Calculated properties

At the PBE level, the (112̄0) face of Al₃As₂Sb (space group #156) (6.3 Å film) shows a VBM depth below vacuum of 5.13 eV.
At the PBE level, tetragonal thallium indium ditelluride (space group #140) (remark: doubtful) shows an average electronic part of the relative permittivity of 12.49 and a long-wavelength refractive index n∞ averaged over polarisation directions of 3.534.
At the LDA level, a free-standing 2D crystal of Ga₂SeTe (space group #160) (1 layer) (remark: doubtful) shows a VBM depth below vacuum of 5.36 eV.
According to PBEsol, CuPt-ordered AsIn₂P has an a of 4.229 Å and a c-axis length of 20.78 Å.
According to PBE, InBi (indium bismuthide) (space group #129) has an a of 4.974 Å and a c-axis length of 5.044 Å. Measurements on it find a = 5.015, c = 4.771 Å (B10).
According to GLLB-SC, AsGa₆P₅ (space group #5) (remark: doubtful) has an electron band mass of 0.12 m₀.
According to PBEsol, the (110) face of zinc-blende indium phosphide (space group #216) (10.5 Å film) has a calculated minimum direct band gap of 0.997 eV. Experiment gives bulk InP (F-43m) a band gap of 1.35 eV (300 K).
According to SevenNet-l3i5 (machine-learned potential), the (112̄0) face of ScIn₂GaO₆ (scandium indium gallium oxide) (space group #187) (3.4 Å film) has a surface energy of 0.80 J/m^2.